DFT results

Within rev-vdW-DF2, GeP in R-3m is found to have a near-Fermi-level density of states (DOS, window half-width ≈ 0.2 eV) of 0.079 states/eV per atom and a total energy with respect to the P-3m1 structure of 6.58 meV/atom.

HfS3SnTe in P3m1 was studied in r2SCAN, where its near-Fermi-level density of states (DOS, window half-width ≈ 0.2 eV) equals 0.228 states/eV per atom.

Cu2CdPbS4 in I-42m was studied in MS0, where its near-Fermi-level density of states (DOS, window half-width ≈ 0.2 eV) equals 0.194 states/eV per atom.

Within r2SCAN, Ga3AlAsSb3 in P3m1 (-1% uniaxial strain along [11-20]) is found to have a near-Fermi-level density of states (DOS, window half-width ≈ 0.2 eV) of 0.026 states/eV per atom, an E(ε) − E(0) of 0.780 meV/atom and a uniaxial stress σ (positive in tension) of -0.928 GPa.

CoRu2 in C2/c was studied in HSE06 (remark: doubtful: the cell isn't fully relaxed), where its near-Fermi-level density of states (DOS, window half-width ≈ 0.2 eV) equals 0.582 states/eV per atom, its near-E_F spin polarization equals -10.68 % and its maximum site-projected spin moment equals 2.215 μB.

Ca2Sn2AsP in P4mm was studied in LDA, where its near-Fermi-level density of states (DOS, window half-width ≈ 0.2 eV) equals 0.240 states/eV per atom.

HfTi in P4/mmm was studied in HSE06, where its near-Fermi-level density of states (DOS, window half-width ≈ 0.2 eV) equals 1.416 states/eV per atom and its average Fermi velocity equals 3.733 10⁵ m/s.

AlGa2LaMg in I-4m2 was studied in HSE06, where its near-Fermi-level density of states (DOS, window half-width ≈ 0.2 eV) equals 0.417 states/eV per atom.

GeIn2S in R-3m was studied in PBEsol, where its near-Fermi-level density of states (DOS, window half-width ≈ 0.2 eV) equals 0.402 states/eV per atom, its average Fermi velocity equals 8.341 10⁵ m/s, its Hill shear modulus equals 15.55 GPa, its VRH Young's modulus equals 43.11 GPa, its C11 equals 80.28 GPa and its C12 equals 58.21 GPa.

Within PBEsol, CTa4 in I41/amd is found to have a near-Fermi-level density of states (DOS, window half-width ≈ 0.2 eV) of 0.517 states/eV per atom.

Within HSE06, Au3Ta2 in P4/nmm is found to have a near-Fermi-level density of states (DOS, window half-width ≈ 0.2 eV) of 0.489 states/eV per atom.

Au2Ti in I4/mmm was studied in LDA (VWN), where its near-Fermi-level density of states (DOS, window half-width ≈ 0.2 eV) equals 0.773 states/eV per atom, its average Fermi velocity equals 1.657 10⁵ m/s and its maximum site-projected spin moment equals 0.000 μB.

Au4BMg2Sc2 in I4/mmm was studied in r2SCAN, where its near-Fermi-level density of states (DOS, window half-width ≈ 0.2 eV) equals 0.520 states/eV per atom.

CIn2OTi4 in P-3m1 was studied in r2SCAN+SOC, where its near-Fermi-level density of states (DOS, window half-width ≈ 0.2 eV) equals 0.507 states/eV per atom.

GeSiTi2 in Cmmm was studied in HSE06, where its near-Fermi-level density of states (DOS, window half-width ≈ 0.2 eV) equals 0.414 states/eV per atom and its average Fermi velocity equals 4.152 10⁵ m/s.

HfOTi in P3m1 was studied in HSE06, where its near-Fermi-level density of states (DOS, window half-width ≈ 0.2 eV) equals 0.225 states/eV per atom and its average Fermi velocity equals 6.291 10⁵ m/s.

Within LDA, AsPt in P-3m1 is found to have a near-Fermi-level density of states (DOS, window half-width ≈ 0.2 eV) of 0.370 states/eV per atom and an average Fermi velocity of 8.862 10⁵ m/s.

Within LDA, YSi2 in P6/mmm (+1.6% uniaxial strain along [0001]) is found to have a near-Fermi-level density of states (DOS, window half-width ≈ 0.2 eV) of 0.565 states/eV per atom, an average Fermi velocity of 7.094 10⁵ m/s and a uniaxial stress σ (positive in tension) of 1.938 GPa.

Within r2SCAN, Ag2LaLi4 in I4/mmm (same cell size and shape as LaPd4Ag2) is found to have a near-Fermi-level density of states (DOS, window half-width ≈ 0.2 eV) of 0.570 states/eV per atom.

AlY2Zn in P4/mmm was studied in vdW-DF3-opt1, where its near-Fermi-level density of states (DOS, window half-width ≈ 0.2 eV) equals 0.606 states/eV per atom, its average Fermi velocity equals 3.452 10⁵ m/s and its total energy with respect to the Fm-3m structure equals -4.80 meV/atom.

AlCuHf in Immm (same cell size and shape as HfCuZn) was studied in PBEsol, where its near-Fermi-level density of states (DOS, window half-width ≈ 0.2 eV) equals 0.736 states/eV per atom, its Drude ħω_p (rms average over x, y and z) equals 4.715 eV and its ρ_0λ averaged over transport directions equals 9.715 10⁻¹⁶ Ω m².

RhAgCu4 in P4/mmm was studied in LDA, where its near-Fermi-level density of states (DOS, window half-width ≈ 0.2 eV) equals 0.688 states/eV per atom.

Within r2SCAN, CaCuO2 in P4/mmm ((110) plane strained biaxially by +1.6%, remaining dimensions unchanged) is found to have a near-Fermi-level density of states (DOS, window half-width ≈ 0.2 eV) of 0.175 states/eV per atom, an average Fermi velocity of 6.762 10⁵ m/s, a Drude ħω_p (rms average over x, y and z) of 4.281 eV, a ρ_0λ averaged over transport directions of 18.93 10⁻¹⁶ Ω m², an E(ε) − E(0) of 5.748 meV/atom and a mean in-plane stress (negative in compression) of 4.776 GPa.

Within r2SCAN-L, RuSn2 in I4/mcm (+1.6% biaxial strain in the (100) plane) is found to have a near-Fermi-level density of states (DOS, window half-width ≈ 0.2 eV) of 0.615 states/eV per atom.

Within PBEsol, CaYS2 in P4/mmm is found to have a near-Fermi-level density of states (DOS, window half-width ≈ 0.2 eV) of 0.266 states/eV per atom, an average Fermi velocity of 8.396 10⁵ m/s, a Hill shear modulus of 53.93 GPa, a VRH Young's modulus of 133.0 GPa, a C11 of 149.6 GPa and a C12 of 79.21 GPa.

L10 IrTa (+0.5% [100] uniaxial strain) was studied in LAK, where its near-Fermi-level density of states (DOS, window half-width ≈ 0.2 eV) equals 0.720 states/eV per atom, its average Fermi velocity equals 6.286 10⁵ m/s, its E(ε) − E(0) equals 0.450 meV/atom and its uniaxial stress σ (positive in tension) equals 1.735 GPa.

Within MS2, Al5Ti3 in Cmmm is found to have a near-Fermi-level density of states (DOS, window half-width ≈ 0.2 eV) of 0.647 states/eV per atom.

Within r2SCAN, Ga5N3P2 in R3m is found to have a near-Fermi-level density of states (DOS, window half-width ≈ 0.2 eV) of 0.043 states/eV per atom.

Within rev-vdW-DF2, SrZn2AgGa in I4mm is found to have a near-Fermi-level density of states (DOS, window half-width ≈ 0.2 eV) of 0.487 states/eV per atom.

Within LDA, PPd5Si in P4/mmm is found to have a near-Fermi-level density of states (DOS, window half-width ≈ 0.2 eV) of 0.431 states/eV per atom.

SiTi5 in R32 was studied in PBEsol, where its near-Fermi-level density of states (DOS, window half-width ≈ 0.2 eV) equals 0.934 states/eV per atom.

Within optB86b-vdW, TiTaHfRu3 in P3m1 is found to have a near-Fermi-level density of states (DOS, window half-width ≈ 0.2 eV) of 0.666 states/eV per atom.